formula, case, theory, remark, Fermi contact term for ¹¹⁵In [MHz], smallest-magnitude principal value of the ¹¹⁵In hyperfine tensor [MHz], ¹¹⁵In hyperfine interaction along the principal axis of second-strongest coupling [MHz], largest-magnitude principal value of the ¹¹⁵In hyperfine tensor [MHz]
InGaZnO4 quenched into the amorphous state at 3 K ps⁻¹, "In atom (neighbours O at 2.05, 2.06, 2.10, 2.23 and 2.25 Å; nearest metal In at 3.24 Å; 4.91 Å from the defect) at an O vacancy (charge +1; the missing O was bonded to 2 Ga and 1 Zn; nearest metals Ga at 1.6 Å, Zn at 1.7 Å, Ga at 2.1 Å, Zn at 3.6 Å and Zn at 3.6 Å)", LAK on r²SCAN geometries, not checked against measurements; a learned potential made the glass; the isotropic part lacks core polarization; this form is never the stable one in HSE06, 50.6, 48.9, 49.0, 53.9